Relaxed structures from a DFT study of interstitial H in amorphous In-Sn-Zn oxide (In:Sn:Zn = 3:1:2)

They can include metastable forms and reference structures, such as a clean host or a free molecule. Learned potentials proposed many of the starting structures, and made any amorphous part.

A periodic cell (In30O85Sn10Zn20), relaxed in r2SCAN:
145
Lattice="12.3148 0 0 0 12.3148 0 0 0 12.3148" pbc="T T T"
In 3.484 3.851 0.149
O 11.102 11.628 0.092
In 2.982 10.319 0.174
In 7.741 2.549 0.332
O 3.582 8.208 0.284
Zn 1.885 1.428 0.532
Zn 11.48 2.716 0.454
O 1.514 11.799 0.548
O 2.044 5.27 0.579
O 10.148 8.466 0.691
O 6.081 1.49 0.948
In 9.848 5.334 0.918
O 11.849 4.602 0.956
O 8.194 6.563 1.002
Zn 2.193 7.129 1.037
Sn 6.588 5.351 1.107
O 6.797 9.035 1.079
O 8.872 0.848 1.275
Zn 7.527 10.837 1.345
O 4.949 4.227 1.502
Sn 11.8 8.04 1.609
In 5.098 8.104 1.827
Zn 8.593 8.229 1.864
O 11.618 1.538 1.961
O 2.113 2.743 2.048
O 7.931 4.056 2.03
In 12.254 11.856 2.031
O 2.988 9.885 2.234
In 1.038 4.591 2.42
O 10.636 6.645 2.546
O 11.948 9.83 2.575
O 1.137 7.606 2.674
O 5.819 6.349 2.884
O 8.716 9.859 2.874
O 6.382 11.448 2.851
In 6.119 1.259 2.978
Sn 9.88 1.342 2.98
In 4.369 10.938 3.292
In 4.489 4.69 3.478
O 2.644 5.487 3.503
O 1.362 12.052 3.595
O 10.141 3.149 3.748
O 4.222 0.655 3.806
In 2.319 1.621 3.778
O 5.197 8.958 3.816
In 1.581 9.495 3.844
O 10.825 12.157 3.895
O 8.045 1.428 3.994
O 5.866 3.12 3.973
In 8.122 3.812 4.096
In 10.382 10.118 4.206
O 0.136 4.872 4.346
In 7.126 9.973 4.342
In 10.834 6.238 4.594
Zn 6.065 6.902 4.92
O 3.162 10.634 5.013
O 0.699 1.955 5.192
O 3.349 3.042 5.168
O 9.098 5.315 5.228
O 7.53 8.043 5.16
O 10.393 8.193 5.213
Zn 11.379 3.165 5.343
In 1.776 6.184 5.259
O 2.505 8.132 5.335
O 0.064 10.056 5.262
O 5.089 5.252 5.501
O 8.785 10.466 5.632
In 0.371 12.157 5.564
Zn 8.18 1.607 5.939
O 5.679 10.737 5.872
Zn 3.982 12.265 5.914
Sn 5.294 3.188 6.001
O 7.305 3.417 6.113
Sn 4.12 9.227 6.075
O 12.294 6.689 6.367
O 9.828 2.587 6.539
In 1.879 3.11 6.626
Sn 8.884 8.614 6.559
Zn 12.115 8.638 6.635
O 5.117 7.637 6.73
O 2.132 0.089 6.84
O 5.045 1.303 6.774
O 12.3 3.734 7.125
In 8.776 4.611 7.185
O 2.324 5.306 7.212
O 11.235 12.011 7.153
Zn 6.927 11.283 7.274
Zn 4.344 5.779 7.362
O 7.975 0.646 7.576
O 8.432 6.93 7.775
O 4.81 3.766 7.894
O 10.44 9.032 7.881
O 7.592 9.505 7.896
O 3.755 9.991 7.923
In 10.005 1.126 8.05
Sn 0.032 5.482 8.072
O 0.792 9.743 8.101
In 6.519 7.799 8.389
O 10.365 5.201 8.454
Sn 2.176 11.204 8.491
O 2.289 2.695 8.635
In 4.167 1.79 8.701
Sn 11.361 10.692 8.708
O 7.974 3.929 9.008
O 5.51 6.133 9.02
O 12.063 7.141 9.159
O 6.564 11.468 9.311
Zn 7.144 1.024 9.366
In 9.956 7.171 9.438
O 0.542 12.206 9.394
O 3.598 12.271 9.405
O 10.798 2.29 9.549
Zn 2.57 4.947 9.469
O 9.771 11.686 9.609
In 0.544 2.316 9.661
Zn 8.089 10.314 9.749
In 6.027 4.188 9.811
O 2.537 6.938 9.821
O 0.666 4.56 9.895
In 4.791 10.562 9.922
O 5.673 2.036 10.11
In 1.072 8.413 10.147
In 9.669 3.95 10.223
O 5.671 8.654 10.19
O 2.428 10.031 10.437
O 8.645 8.491 10.45
O 11.689 9.749 10.471
O 4.075 4.732 10.669
O 8.342 1.495 10.843
In 4.343 7.011 10.774
O 10.35 5.795 11.132
Zn 0.361 11.891 11.275
O 0.388 1.775 11.628
Zn 0.164 5.598 11.575
Zn 10.099 9.614 11.568
Sn 9.488 0.147 11.669
O 6.998 4.289 11.719
Zn 7.135 8.155 11.68
Zn 4.937 0.903 11.798
O 3.332 1.962 11.75
O 8.392 10.826 11.88
O 4.733 11.279 11.938
O 0.527 7.544 12.204
O 9.705 3.365 12.271
O 5.739 6.792 12.311

A periodic cell (HIn30O85Sn10Zn20, charge +1), relaxed in r2SCAN:
146
Lattice="12.3148 0 0 0 12.3148 0 0 0 12.3148" pbc="T T T"
O 5.797 6.716 0.006
O 11.148 11.621 -0.001
In 3.454 3.83 0.17
In 2.976 10.281 0.174
In 7.764 2.495 0.324
Zn 11.515 2.697 0.438
O 3.616 8.16 0.354
O 1.537 11.814 0.548
Zn 1.915 1.428 0.552
O 2.04 5.278 0.593
O 10.101 8.37 0.623
In 9.851 5.247 0.938
O 6.099 1.476 0.97
O 11.853 4.59 0.988
O 6.878 8.956 0.986
O 8.196 6.492 1.076
Zn 2.2 7.128 1.14
O 8.903 0.785 1.234
Sn 6.56 5.244 1.162
Zn 7.583 10.734 1.324
O 4.911 4.159 1.543
Sn 11.777 8.015 1.602
In 5.21 8.045 1.814
O 11.625 1.487 1.919
O 7.966 3.999 2.029
In 12.299 11.829 2.028
O 2.12 2.732 2.062
Zn 8.742 8.089 2.077
O 2.91 9.909 2.237
In 1.05 4.566 2.443
O 11.886 9.822 2.52
O 10.53 6.687 2.563
O 1.075 7.586 2.735
O 6.387 11.406 2.804
O 5.852 6.276 2.901
O 8.738 9.825 2.865
In 6.128 1.224 2.994
Sn 9.89 1.311 2.951
In 4.36 10.898 3.274
In 4.474 4.659 3.521
O 2.649 5.512 3.492
O 1.372 12.037 3.608
O 10.154 3.116 3.715
O 4.237 0.62 3.821
In 2.342 1.597 3.787
O 5.218 8.946 3.75
In 1.598 9.474 3.88
O 10.84 12.15 3.903
O 8.061 1.391 3.983
O 5.886 3.102 3.998
In 8.136 3.772 4.105
In 10.384 10.118 4.217
In 7.113 9.963 4.318
O 0.135 4.85 4.351
In 10.848 6.226 4.603
Zn 6.097 6.857 4.992
O 3.2 10.602 5.033
O 7.554 8.011 5.068
O 0.702 1.966 5.162
O 3.365 3.065 5.151
O 9.123 5.275 5.21
O 10.391 8.185 5.191
O 0.064 10.04 5.243
Zn 11.376 3.149 5.329
In 1.792 6.184 5.264
O 2.546 8.117 5.371
O 5.085 5.262 5.533
In 0.326 12.167 5.533
O 8.756 10.443 5.629
Zn 8.189 1.586 5.931
O 5.7 10.704 5.887
Zn 3.989 12.252 5.915
Sn 5.308 3.199 6.032
O 7.319 3.398 6.134
Sn 4.154 9.211 6.133
O 12.292 6.669 6.345
O 9.839 2.565 6.527
Sn 8.86 8.569 6.522
In 1.88 3.102 6.601
Zn 12.099 8.617 6.62
O 2.089 0.113 6.79
O 4.991 1.325 6.806
O 5.185 7.655 6.837
O 11.2 11.961 7.125
O 12.302 3.684 7.166
In 8.79 4.617 7.185
O 2.313 5.308 7.224
Zn 6.993 11.225 7.265
Zn 4.379 5.836 7.415
O 7.969 0.621 7.564
O 8.469 6.865 7.68
O 4.833 3.821 7.922
O 10.413 8.977 7.854
O 7.609 9.462 7.917
O 3.715 10.057 7.933
In 10.007 1.101 8.034
Sn 0.056 5.465 8.056
O 0.763 9.728 8.085
Sn 2.086 11.239 8.43
O 10.389 5.193 8.466
O 2.28 2.746 8.629
In 6.705 7.731 8.589
In 4.143 1.842 8.731
Sn 11.312 10.643 8.695
O 7.977 3.965 9.02
O 12.105 7.121 9.128
O 5.529 6.182 9.151
Zn 7.119 0.987 9.333
O 6.554 11.419 9.318
O 3.444 0.035 9.395
Zn 2.572 4.917 9.449
In 10.017 7.196 9.43
O 0.457 12.176 9.364
O 10.763 2.249 9.574
In 0.505 2.381 9.616
O 9.742 11.661 9.578
In 6.043 4.177 9.841
O 2.546 6.913 9.845
Zn 8.08 10.253 9.822
In 4.677 10.714 9.841
O 0.657 4.568 9.916
O 5.675 2.013 10.107
In 1.08 8.399 10.138
In 9.682 3.968 10.214
O 8.303 8.19 10.246
O 5.441 8.761 10.302
O 11.553 9.552 10.378
O 2.351 10.057 10.461
O 4.064 4.682 10.682
O 8.302 1.463 10.821
In 4.298 6.909 10.884
O 10.341 5.804 11.161
H 5.858 8.996 11.152
Zn 0.458 12.029 11.255
Sn 9.502 0.149 11.598
O 0.443 1.804 11.593
Zn 0.193 5.6 11.604
Zn 4.955 0.894 11.839
O 3.356 1.945 11.762
O 7.01 4.248 11.751
Zn 10.321 9.793 11.796
O 8.485 10.755 11.831
Zn 7.607 7.721 11.944
O 4.711 11.267 11.903
O 9.73 3.317 12.248
O 0.553 7.55 12.239

A periodic cell (HIn30O85Sn10Zn20, charge +1), relaxed in HSE06:
146
Lattice="12.3148 0 0 0 12.3148 0 0 0 12.3148" pbc="T T T"
O 5.804 6.696 0.004
In 3.474 3.868 0.144
In 2.965 10.304 0.188
In 7.772 2.498 0.327
O 3.641 8.181 0.379
Zn 11.492 2.699 0.457
Zn 1.902 1.463 0.576
O 2.051 5.28 0.611
O 10.123 8.355 0.624
O 1.526 11.842 0.563
In 9.887 5.282 0.892
O 6.115 1.474 0.98
O 11.865 4.592 0.985
O 6.907 8.928 0.962
O 8.207 6.458 1.063
Zn 2.206 7.145 1.127
O 8.905 0.795 1.226
Sn 6.565 5.225 1.16
Zn 7.575 10.71 1.34
O 4.897 4.179 1.54
Sn 11.79 8.023 1.614
In 5.247 8.031 1.788
O 11.591 1.455 1.906
O 7.93 3.973 2.042
O 2.082 2.724 2.112
Zn 8.75 8.083 2.052
In 12.31 11.828 2.052
O 2.882 9.965 2.243
In 1.06 4.569 2.447
O 11.865 9.829 2.508
O 10.556 6.688 2.553
O 1.093 7.619 2.731
O 6.381 11.404 2.82
O 5.859 6.269 2.883
O 8.726 9.807 2.872
In 6.113 1.22 2.998
Sn 9.872 1.283 2.951
In 4.367 10.88 3.283
In 4.482 4.665 3.515
O 2.651 5.49 3.524
O 1.354 12.054 3.639
O 10.147 3.07 3.725
O 5.242 8.941 3.692
O 4.226 0.602 3.824
In 2.337 1.595 3.818
In 1.614 9.466 3.892
O 10.818 12.131 3.892
O 8.047 1.389 3.981
O 5.855 3.087 4.002
In 8.146 3.752 4.1
In 10.377 10.109 4.208
O 0.132 4.875 4.33
In 7.106 9.949 4.322
In 10.845 6.227 4.593
Zn 6.074 6.879 4.964
O 3.215 10.57 5.03
O 7.547 8.013 5.079
O 0.706 1.946 5.206
O 3.353 3.053 5.178
O 9.152 5.239 5.205
O 10.38 8.179 5.176
O 0.066 10.031 5.227
Zn 11.369 3.13 5.332
In 1.788 6.189 5.268
O 2.555 8.109 5.384
O 5.089 5.256 5.517
O 8.751 10.428 5.617
In 0.338 12.146 5.559
Zn 8.185 1.593 5.943
O 5.687 10.674 5.901
Zn 3.987 12.245 5.915
Sn 5.301 3.199 6.023
O 7.312 3.406 6.116
Sn 4.133 9.213 6.182
O 12.298 6.678 6.333
Sn 8.864 8.569 6.511
O 9.83 2.561 6.551
In 1.87 3.126 6.606
Zn 12.097 8.625 6.62
O 2.096 0.041 6.797
O 4.989 1.335 6.8
O 5.182 7.659 6.827
O 12.303 3.73 7.13
O 11.209 11.959 7.143
In 8.798 4.609 7.177
O 2.309 5.325 7.242
Zn 6.998 11.212 7.268
Zn 4.406 5.833 7.393
O 7.98 0.613 7.572
O 8.483 6.872 7.658
O 10.415 8.989 7.833
O 4.834 3.824 7.908
O 7.617 9.448 7.913
In 10.013 1.091 8.04
Sn 0.046 5.481 8.037
O 3.697 10.032 7.973
O 0.76 9.729 8.102
O 10.39 5.212 8.453
Sn 2.08 11.229 8.462
O 2.256 2.684 8.598
In 6.733 7.715 8.575
In 4.137 1.838 8.709
Sn 11.313 10.639 8.705
O 7.982 4.007 9.024
O 12.122 7.124 9.109
O 5.542 6.195 9.15
Zn 7.117 0.971 9.345
O 6.552 11.405 9.32
O 3.458 0.027 9.38
Zn 2.574 4.999 9.434
In 10.04 7.214 9.41
O 0.45 12.142 9.381
O 10.78 2.286 9.535
In 0.51 2.422 9.631
O 9.751 11.659 9.586
In 6.04 4.178 9.831
Zn 8.083 10.239 9.816
O 0.677 4.59 9.888
O 2.555 6.96 9.893
In 4.681 10.719 9.855
O 5.663 2.022 10.077
In 1.067 8.414 10.143
In 9.692 3.982 10.195
O 8.316 8.165 10.225
O 5.459 8.774 10.316
O 11.505 9.498 10.352
O 2.325 10.064 10.491
O 4.062 4.708 10.659
O 8.313 1.454 10.832
In 4.323 6.936 10.881
O 10.365 5.809 11.133
H 5.869 9.008 11.165
Zn 0.442 12.077 11.275
Sn 9.477 0.125 11.609
O 0.438 1.835 11.591
Zn 0.212 5.606 11.604
O 3.355 1.977 11.802
O 6.972 4.222 11.755
Zn 10.326 9.79 11.807
O 8.478 10.741 11.833
Zn 4.944 0.914 11.859
Zn 7.619 7.684 11.922
O 4.686 11.28 11.9
O 9.718 3.353 12.234
O 0.553 7.557 12.252
O 11.13 11.622 12.298

A periodic cell (HIn30O85Sn10Zn20, charge -1), relaxed in r2SCAN:
146
Lattice="12.3148 0 0 0 12.3148 0 0 0 12.3148" pbc="T T T"
O 11.066 11.539 0.124
In 3.471 3.868 0.178
In 3.099 10.304 0.245
O 3.584 8.163 0.31
In 7.775 2.545 0.363
Zn 11.479 2.697 0.513
O 1.566 11.788 0.526
Zn 1.871 1.428 0.564
O 2.06 5.304 0.61
O 10.173 8.452 0.666
Zn 6.634 10.945 0.781
O 6.178 1.329 0.934
In 9.861 5.347 0.924
O 8.204 6.59 0.932
O 11.865 4.593 0.989
O 6.897 9.013 1.026
Sn 6.613 5.347 1.102
Zn 2.186 7.173 1.124
O 8.957 0.938 1.279
O 4.993 4.178 1.497
H 4.785 10.068 1.504
Sn 11.781 8.019 1.65
In 5.175 8.126 1.807
Zn 8.612 8.323 1.828
O 11.675 1.456 1.975
O 7.964 4.082 2.039
O 2.123 2.772 2.06
In 0.019 11.77 2.053
O 2.607 9.872 2.287
In 1.05 4.638 2.45
O 10.591 6.629 2.568
O 11.917 9.782 2.653
O 5.844 6.344 2.85
O 1.046 7.447 2.757
O 6.334 11.378 2.821
In 6.139 1.159 3.002
Sn 9.939 1.298 3.01
O 8.797 9.716 3.059
In 4.246 10.83 3.199
In 4.531 4.667 3.467
O 2.683 5.452 3.55
O 1.362 12.1 3.64
O 10.179 3.12 3.745
O 4.2 0.587 3.765
In 2.339 1.637 3.786
O 5.146 8.855 3.932
O 8.083 1.396 4.004
O 5.887 3.06 3.954
In 1.506 9.389 3.956
O 10.858 12.144 3.985
In 8.161 3.779 4.095
In 7.133 9.975 4.308
In 10.386 10.113 4.311
O 0.139 4.868 4.38
In 10.844 6.246 4.615
Zn 6.04 6.941 4.895
O 3.164 10.603 5.014
O 0.72 1.98 5.216
O 3.376 3.024 5.186
O 9.125 5.29 5.236
O 7.503 8.06 5.242
In 1.793 6.143 5.299
O 10.415 8.17 5.319
Zn 11.409 3.181 5.361
O 2.498 8.095 5.4
O 0.056 10.054 5.354
O 5.134 5.236 5.478
In 0.384 12.179 5.574
O 8.751 10.488 5.734
Zn 4.048 12.224 5.848
Zn 8.228 1.592 5.946
O 5.712 10.735 5.877
Sn 5.329 3.171 5.981
Sn 4.172 9.208 6.036
O 7.337 3.4 6.105
O 0.012 6.665 6.414
O 9.862 2.597 6.552
Sn 8.877 8.612 6.609
O 5.085 1.279 6.735
In 1.909 3.08 6.658
Zn 12.12 8.602 6.716
O 2.171 0.111 6.837
O 5.102 7.607 6.771
O 0.025 3.732 7.161
In 8.799 4.607 7.196
O 2.373 5.272 7.238
Zn 7.037 11.257 7.229
O 11.275 12.025 7.187
Zn 4.375 5.755 7.356
O 8.03 0.657 7.594
O 8.449 6.911 7.812
O 4.852 3.74 7.879
O 10.457 9.038 7.94
O 3.774 9.997 7.897
O 7.604 9.477 7.967
In 10.043 1.14 8.079
Sn 0.06 5.47 8.119
O 0.83 9.744 8.146
In 6.518 7.77 8.396
O 10.391 5.204 8.471
Sn 2.209 11.218 8.475
In 4.213 1.753 8.646
O 2.335 2.681 8.669
Sn 11.393 10.702 8.736
O 8 3.929 9.022
O 5.524 6.102 9.036
O 12.107 7.15 9.188
O 6.561 11.483 9.249
Zn 7.189 1.006 9.385
O 0.59 12.211 9.423
O 3.619 12.271 9.428
O 10.85 2.319 9.546
Zn 2.607 4.929 9.468
In 9.995 7.169 9.455
O 9.816 11.682 9.648
In 0.593 2.29 9.707
In 6.044 4.174 9.819
O 2.559 6.929 9.821
Zn 8.072 10.324 9.79
O 0.704 4.551 9.934
In 4.813 10.531 9.856
O 5.691 2.03 10.089
In 9.7 3.945 10.239
In 1.132 8.423 10.19
O 5.696 8.637 10.197
O 8.73 8.503 10.481
O 11.784 9.792 10.513
O 2.548 10.013 10.491
O 4.09 4.717 10.691
In 4.352 7.013 10.791
O 8.385 1.507 10.853
O 10.389 5.794 11.142
Zn 0.354 11.817 11.302
Zn 0.206 5.599 11.617
Zn 10.149 9.635 11.575
Sn 9.449 0.111 11.739
Zn 4.966 0.979 11.734
O 0.373 1.753 11.665
O 7.008 4.255 11.73
Zn 7.271 8.014 11.696
O 3.337 1.967 11.8
O 8.223 10.885 11.806
O 4.926 11.315 11.893
O 0.541 7.553 12.249
O 9.729 3.387 12.285
O 5.764 6.769 12.292

A periodic cell (HIn30O85Sn10Zn20, charge -1), relaxed in HSE06:
146
Lattice="12.3148 0 0 0 12.3148 0 0 0 12.3148" pbc="T T T"
O 11.049 11.543 0.104
In 3.493 3.898 0.151
O 3.606 8.167 0.337
In 3.093 10.313 0.255
In 7.778 2.55 0.368
Zn 11.465 2.696 0.521
O 1.557 11.805 0.534
Zn 1.863 1.453 0.577
O 2.063 5.286 0.625
O 10.192 8.445 0.673
Zn 6.619 10.929 0.791
O 6.18 1.348 0.949
In 9.885 5.367 0.896
O 8.215 6.561 0.94
O 11.869 4.593 0.988
O 6.909 8.999 1.022
Sn 6.615 5.341 1.099
Zn 2.188 7.164 1.101
O 8.952 0.943 1.273
O 4.974 4.214 1.495
H 4.796 10.071 1.507
Sn 11.797 8.025 1.656
In 5.194 8.129 1.803
Zn 8.624 8.32 1.821
O 11.638 1.424 1.958
O 2.079 2.753 2.106
O 7.928 4.064 2.051
In 0.029 11.77 2.065
O 2.611 9.925 2.289
In 1.056 4.623 2.455
O 10.619 6.63 2.559
O 11.917 9.788 2.64
O 1.07 7.484 2.746
O 5.845 6.348 2.832
O 6.338 11.381 2.842
In 6.125 1.158 3.006
Sn 9.919 1.271 3.007
O 8.792 9.688 3.083
In 4.265 10.822 3.207
In 4.538 4.683 3.464
O 2.676 5.419 3.579
O 1.338 12.117 3.661
O 4.193 0.577 3.769
In 2.336 1.632 3.818
O 10.171 3.078 3.753
O 5.166 8.848 3.918
In 1.524 9.39 3.947
O 8.069 1.397 4.001
O 5.854 3.051 3.956
O 10.832 12.127 3.974
In 8.169 3.76 4.09
In 7.135 9.963 4.321
In 10.386 10.102 4.306
O 0.131 4.896 4.362
In 10.836 6.249 4.606
Zn 6.026 6.968 4.877
O 3.177 10.583 5.002
O 3.366 3.007 5.215
O 9.151 5.254 5.235
O 0.721 1.967 5.252
In 1.787 6.151 5.301
O 7.503 8.059 5.265
O 10.41 8.161 5.318
O 0.06 10.047 5.332
Zn 11.403 3.165 5.361
O 2.508 8.091 5.389
O 5.141 5.233 5.465
In 0.391 12.164 5.59
O 8.756 10.474 5.73
O 5.704 10.716 5.886
Zn 4.049 12.218 5.85
Zn 8.221 1.594 5.955
Sn 5.321 3.17 5.972
O 7.33 3.402 6.085
Sn 4.16 9.212 6.054
O 0.024 6.674 6.416
O 9.854 2.588 6.573
Sn 8.885 8.615 6.611
O 5.082 1.288 6.734
In 1.9 3.106 6.662
Zn 12.119 8.614 6.71
O 2.172 0.054 6.829
O 5.1 7.619 6.767
O 0.026 3.775 7.13
In 8.81 4.577 7.19
O 2.38 5.286 7.247
Zn 7.032 11.245 7.241
O 11.284 12.02 7.202
Zn 4.396 5.749 7.336
O 8.037 0.648 7.604
O 8.46 6.929 7.814
O 4.856 3.738 7.867
O 10.465 9.051 7.93
O 3.761 9.988 7.906
O 7.613 9.471 7.968
In 10.044 1.123 8.083
Sn 0.041 5.483 8.108
O 0.831 9.749 8.156
In 6.522 7.771 8.376
O 10.385 5.212 8.461
Sn 2.206 11.216 8.482
In 4.207 1.754 8.632
O 2.31 2.618 8.635
Sn 11.4 10.701 8.746
O 8.004 3.955 9.027
O 5.536 6.108 9.029
O 12.107 7.146 9.193
O 6.555 11.47 9.257
Zn 7.183 0.991 9.399
In 9.997 7.172 9.44
O 0.592 12.198 9.425
O 3.624 12.266 9.406
O 10.857 2.338 9.514
Zn 2.602 5.006 9.457
In 0.591 2.307 9.706
O 9.825 11.675 9.655
In 6.042 4.177 9.809
Zn 8.075 10.314 9.79
O 0.717 4.562 9.902
O 2.572 6.971 9.861
In 4.805 10.536 9.864
O 5.679 2.036 10.069
In 9.704 3.945 10.229
In 1.128 8.438 10.186
O 5.699 8.643 10.174
O 8.751 8.496 10.483
O 11.786 9.778 10.504
O 2.552 10.013 10.509
O 4.088 4.736 10.668
In 4.378 7.036 10.787
O 8.389 1.496 10.866
O 10.396 5.787 11.122
Zn 0.344 11.861 11.312
Zn 0.202 5.602 11.608
Zn 10.167 9.631 11.582
Sn 9.425 0.094 11.75
Zn 4.964 0.993 11.748
O 0.374 1.776 11.654
O 6.974 4.235 11.737
Zn 7.285 8.007 11.692
O 3.344 1.993 11.839
O 8.208 10.88 11.808
O 4.907 11.319 11.895
O 9.717 3.409 12.276
O 5.785 6.762 12.275
O 0.539 7.551 12.255

A periodic cell (HIn30O85Sn10Zn20, charge -1), relaxed in r2SCAN:
146
Lattice="12.3148 0 0 0 12.3148 0 0 0 12.3148" pbc="T T T"
In 2.962 10.474 0.13
O 11.043 11.566 0.115
In 3.538 3.885 0.19
In 7.799 2.572 0.334
Zn 11.44 2.714 0.406
Zn 1.845 1.495 0.546
O 1.476 11.867 0.52
O 10.232 8.443 0.741
O 2.165 5.336 0.767
In 9.938 5.464 0.797
Zn 6.626 10.896 0.785
O 6.172 1.404 0.923
O 11.939 4.6 0.858
O 8.206 6.641 0.95
Sn 6.65 5.349 1.116
O 6.609 8.954 1.114
O 8.947 0.952 1.259
O 5.018 4.202 1.534
Sn 11.937 8.008 1.613
Zn 8.551 8.377 1.781
O 11.663 1.562 1.946
O 7.982 4.048 2.003
Zn 2.688 6.822 1.994
In 12.262 11.851 2.048
O 2.119 2.72 2.092
In 4.987 7.91 2.053
O 2.926 9.916 2.171
In 0.943 4.457 2.476
O 10.787 6.548 2.5
O 12.035 9.813 2.573
O 6.298 11.39 2.719
O 1.107 7.56 2.93
In 6.16 1.203 2.967
Sn 9.917 1.35 2.98
O 6.101 6.183 3.03
O 8.784 9.777 2.979
In 4.324 10.916 3.273
In 4.573 4.682 3.506
O 2.645 5.376 3.55
O 1.375 12.059 3.618
O 4.255 0.638 3.817
In 2.368 1.601 3.819
O 10.151 3.14 3.78
In 1.59 9.515 3.889
O 10.861 12.149 3.869
O 8.077 1.371 3.986
O 5.899 3.063 3.98
O 5.194 8.995 3.978
In 8.125 3.837 4.062
In 10.416 10.105 4.222
In 7.156 10 4.284
O 0.124 4.819 4.408
In 10.843 6.248 4.574
Zn 6.248 6.781 5.013
O 3.166 10.636 5.026
O 0.727 1.966 5.218
O 3.397 3.018 5.197
O 9.089 5.344 5.206
O 7.541 8.089 5.216
In 1.774 6.213 5.272
O 10.43 8.184 5.255
O 0.065 10.074 5.294
Zn 11.411 3.168 5.386
O 2.559 8.129 5.357
O 5.148 5.213 5.535
In 0.4 12.168 5.598
O 8.797 10.507 5.656
Zn 8.254 1.605 5.915
O 5.729 10.805 5.867
Zn 4.054 12.222 5.935
Sn 5.346 3.148 6.015
Sn 4.222 9.215 6.008
O 7.354 3.403 6.092
O 0.006 6.674 6.388
O 9.878 2.6 6.555
In 1.923 3.117 6.642
Sn 8.906 8.656 6.571
Zn 12.133 8.628 6.668
O 5.095 1.279 6.799
O 5.153 7.615 6.757
O 2.174 0.126 6.865
O 0.05 3.706 7.243
In 8.813 4.604 7.164
O 2.375 5.3 7.208
Zn 7.014 11.297 7.245
O 11.236 12.028 7.162
Zn 4.376 5.773 7.348
O 8.019 0.678 7.576
O 8.452 6.943 7.774
O 4.846 3.741 7.902
O 10.451 9.048 7.904
O 7.622 9.52 7.926
O 3.798 10.033 7.872
In 10.024 1.14 8.091
Sn 0.061 5.502 8.125
O 0.799 9.773 8.085
O 10.393 5.221 8.416
In 6.553 7.793 8.38
Sn 2.189 11.213 8.501
In 4.194 1.769 8.691
O 2.339 2.732 8.673
Sn 11.376 10.709 8.723
O 7.982 3.907 8.97
O 5.54 6.11 9.011
O 12.086 7.19 9.143
O 6.564 11.497 9.278
Zn 7.183 1.033 9.366
Zn 2.62 4.869 9.397
In 9.966 7.211 9.407
O 0.539 12.239 9.386
O 10.802 2.344 9.548
O 3.614 12.278 9.459
In 0.54 2.374 9.635
O 9.78 11.672 9.647
In 6.055 4.176 9.81
O 2.52 6.888 9.845
Zn 8.056 10.304 9.792
In 4.813 10.536 9.836
O 0.712 4.599 9.97
O 5.692 2.033 10.108
In 9.665 4.001 10.2
In 1.101 8.414 10.207
O 5.73 8.652 10.158
O 2.431 10.099 10.385
O 8.685 8.519 10.507
O 11.732 9.768 10.482
O 4.078 4.691 10.662
In 4.367 6.949 10.705
O 8.369 1.485 10.853
O 10.149 5.873 11.043
Zn 0.267 11.97 11.272
O 0.379 1.783 11.598
Zn 10.159 9.547 11.583
Sn 9.391 0.065 11.738
Zn 4.985 0.986 11.75
O 7.007 4.269 11.714
Zn 0.651 5.633 11.732
Zn 7.215 7.982 11.743
O 3.354 1.982 11.824
O 8.177 10.833 11.855
O 4.891 11.303 11.97
H 4.811 8.909 12.078
O 9.727 3.453 12.247
O 0.627 7.581 12.224
O 3.9 8.588 12.186
O 5.736 6.696 12.251
